Simulation summary

Task: estimate the Meep, on r²SCAN result for Au3HP4Si4 (P3m1).
Answer: wire-grid extinction ratio at 248 nm 35.6 dB and wire-grid transmittance at 248 nm 45 %

Task: estimate the Meep, on r²SCAN with the gap of HSE06 result for V3SbO10 (P1) (gap: HSE06, wavelength: 248, period: 100, width: 30, height: 150).
Answer: wire-grid extinction ratio at 248 nm 47.9 dB and wire-grid transmittance at 248 nm 41 %

Task: estimate the Meep, on r²SCAN+D4 result for Ta2Nb2C3S2 (P-3m1).
Answer: wire-grid extinction ratio at 248 nm 43.3 dB and wire-grid transmittance at 248 nm 41 %

Q: What does Meep, on r²SCAN give for B16Mg4OsRu3 (Pm)?
A: The wire-grid extinction ratio at 248 nm is 37.4 dB and the wire-grid transmittance at 248 nm is 43 %.

Task: estimate the Meep, on r²SCAN with the gap of HSE06 result for N15Nb5O5Ta2Zr5 (Cm).
Answer: wire-grid extinction ratio at 248 nm 53.3 dB

Q: What does Meep, on r²SCAN+U with the gap of HSE06 give for Cu2O8Pt3 (C2/m)?
A: The wire-grid extinction ratio at 248 nm is 24.7 dB and the wire-grid transmittance at 248 nm is 47 %.

Q: What does Meep, on r²SCAN+U with the gap of HSE06 give for NbO10V3 (P4)?
A: The wire-grid extinction ratio at 248 nm is 42.8 dB and the wire-grid transmittance at 248 nm is 40 %.

Q: What does Meep, on r²SCAN with the gap of HSE06 give for MnN2Ti (I-42d)?
A: The wire-grid extinction ratio at 248 nm is 24.1 dB and the wire-grid transmittance at 248 nm is 45 %.

Task: estimate the Meep, on r²SCAN with the gap of HSE06 result for Ga4OSe4 (Amm2).
Answer: wire-grid extinction ratio at 248 nm 44.9 dB and wire-grid transmittance at 248 nm 34 %

Task: estimate the Meep, on r²SCAN with the gap of HSE06 result for ClP3Pt3S3 (Cc).
Answer: wire-grid extinction ratio at 248 nm 44.7 dB and wire-grid transmittance at 248 nm 41 %

Task: estimate the Meep, on r²SCAN result for Ba4Nb4O24Pb3Ti4 (P-43m) (gap: HSE06, wavelength: 248, period: 100, width: 27, height: 150).
Answer: wire-grid extinction ratio at 248 nm 48.7 dB and wire-grid transmittance at 248 nm 50 %

Q: What does Meep, on r²SCAN give for Ba2Ta5Nb10O32 (P1) (gap: HSE06, wavelength: 248, period: 100, width: 30, height: 150)?
A: The wire-grid extinction ratio at 248 nm is 41.8 dB and the wire-grid transmittance at 248 nm is 40 %.

Q: What does Meep, on r²SCAN+rVV10 with the gap of HSE06 give for ordered InSe0.5S0.5 (R3m)?
A: The wire-grid extinction ratio at 248 nm is 41.5 dB and the wire-grid transmittance at 248 nm is 40 %.

Q: What does Meep, on r²SCAN give for Gd3ZnO (Pm-3m)?
A: The wire-grid extinction ratio at 248 nm is 21.7 dB and the wire-grid transmittance at 248 nm is 43 %.

Q: What does Meep, on r²SCAN with the gap of HSE06 give for AuGeP (R3m)?
A: The wire-grid extinction ratio at 248 nm is 35.4 dB and the wire-grid transmittance at 248 nm is 46 %.

Task: estimate the Meep, on r²SCAN+rVV10 with the gap of HSE06 result for Li3Lu3Pb2Te8 (P2/m).
Answer: wire-grid extinction ratio at 248 nm 34.8 dB and wire-grid transmittance at 248 nm 44 %

Q: What does Meep, on r²SCAN with the gap of HSE06 give for BaCa2NP (P6_3/mmc)?
A: The wire-grid extinction ratio at 248 nm is 35.5 dB and the wire-grid transmittance at 248 nm is 44 %.

Task: estimate the Meep, on r²SCAN+rVV10 with the gap of HSE06 result for CsRbMgCd2Te4 (Pbam).
Answer: wire-grid extinction ratio at 248 nm 53.1 dB and wire-grid transmittance at 248 nm 40 %

Q: What does Meep, on r²SCAN give for B16Mg4ReRu3 (Pm)?
A: The wire-grid extinction ratio at 248 nm is 37.9 dB and the wire-grid transmittance at 248 nm is 43 %.

Task: estimate the Meep, on r²SCAN with the gap of HSE06 result for BaHfS3 (P63/mmc).
Answer: wire-grid extinction ratio at 248 nm 30.9 dB and wire-grid transmittance at 248 nm 46 %

Task: estimate the Meep, on PBEsol result for N6Ta4Ti (P6_322) (gap: HSE06, wavelength: 248, period: 100, width: 30, height: 150).
Answer: wire-grid extinction ratio at 248 nm 46.1 dB and wire-grid transmittance at 248 nm 40 %

Q: What does Meep, on r²SCAN with the gap of HSE06 give for BiLa2NaSSe (R3m)?
A: The wire-grid extinction ratio at 248 nm is 38.3 dB and the wire-grid transmittance at 248 nm is 43 %.

Q: What does Meep, on r²SCAN+rVV10 with the gap of HSE06 give for In2MgTe4 (I-4)?
A: The wire-grid extinction ratio at 248 nm is 43.2 dB and the wire-grid transmittance at 248 nm is 41 %.

Q: What does Meep, on r²SCAN+rVV10 with the gap of HSE06 give for Cd3CsRbTe4 (Ima2)?
A: The wire-grid extinction ratio at 248 nm is 37.5 dB and the wire-grid transmittance at 248 nm is 43 %.

Task: estimate the Meep, on r²SCAN with the gap of HSE06 result for Ba2BiAlS5 (Pnma).
Answer: wire-grid extinction ratio at 248 nm 35.4 dB and wire-grid transmittance at 248 nm 43 %

Task: estimate the Meep, on r²SCAN with the gap of HSE06 result for Ca4MgSr5Te10 (P-1).
Answer: wire-grid extinction ratio at 248 nm 44.2 dB and wire-grid transmittance at 248 nm 40 %

Q: What does Meep, on r²SCAN with the gap of HSE06 give for Bi4Nb2O11SrTe (Pmc2_1)?
A: The wire-grid extinction ratio at 248 nm is 48.7 dB and the wire-grid transmittance at 248 nm is 39 %.

Task: estimate the Meep, on r²SCAN+U with the gap of HSE06 result for Mo2Nb2O11 (P-1).
Answer: wire-grid extinction ratio at 248 nm 26.5 dB and wire-grid transmittance at 248 nm 45 %

Q: What does Meep, on r²SCAN+U with the gap of HSE06 give for perovskite LaO3Ti (Pnma)?
A: The wire-grid extinction ratio at 248 nm is 2.0 dB and the wire-grid transmittance at 248 nm is 93 %.

Task: estimate the Meep, on r²SCAN+U with the gap of HSE06 result for AlCo3Cu4O8 (R-3m).
Answer: wire-grid extinction ratio at 248 nm 50.1 dB and wire-grid transmittance at 248 nm 41 %

Task: estimate the Meep, on r²SCAN+U with the gap of HSE06 result for Mo4O11F (Pc) (gap: HSE06, wavelength: 248, period: 100, width: 30, height: 150).
Answer: wire-grid extinction ratio at 248 nm 34.3 dB and wire-grid transmittance at 248 nm 44 %

Q: What does Meep, on r²SCAN give for N4SiTa3 (Pm-3m)?
A: The wire-grid extinction ratio at 248 nm is 17.3 dB and the wire-grid transmittance at 248 nm is 41 %.